First-principles data

r²SCAN gives (V_O + H) near the interface of GaN(0001) with overlying Al2O3 (Ga-face (0001) GaN/a-Al2O3 interface 1, 1.1 Å into the Al2O3) (remark: one site in one model; includes a wider rearrangement of the stack; not checked against measurements) a H binding energy (positive if bound) relative to interstitial H 5.1 Å into amorphous Al2O3, Fermi level at the CBM of GaN of 0.91 eV.